Calculated properties

crystal, symmetry, method, magnetic moment [μB/atom]
YB3O6 (yttrium metaborate), C2/c, r²SCAN+rVV10, 0.0
AgPaO3, R-3c, r²SCAN, 0.0
GeSiTe, Cmcm, r²SCAN+D4, 0.0
Cu2BeGeSe4, I-4, r²SCAN, 0.0